DFT results

With RPBE, we obtain for W on Au's site in Au [Fm-3m] (remark: it's magnetic in only some functionals) a m_loc(W defect), sign relative to the total moment of the cell of 1.00 μ_B.